[DFT (PBEsol)] monoclinic Ge13C3 in Cm: formation energy = 0.41 eV atom⁻¹
[PW91] cubic InSn3 in Fm-3m, +1.6% uniaxial strain along [111]: near-Fermi-level density of states (DOS, window half-width ≈ 0.2 eV) = 0.580 states/eV per atom
[DFT (LDA)] VO in I-4m2: crystal density = 5.601 g/cm3, average nearest-neighbor distance = 1.922 Å, lattice constant a = 2.687 Å, lattice parameter c = 5.496 Å, average distance from the V site to its 4 nearest neighbors = 1.922 Å [experimental value: VO (rock salt, Fm-3m): density = 5.55 g/cm³ (298.15 K, highly defective lattice, about 15% below X-ray density, pyknometry)]
[DFT (PBE)] hexagonal CoCu in P-6m2, +0.8% biaxial strain in the (10-10) plane: net magnetic moment μ = 0.79 μB per atom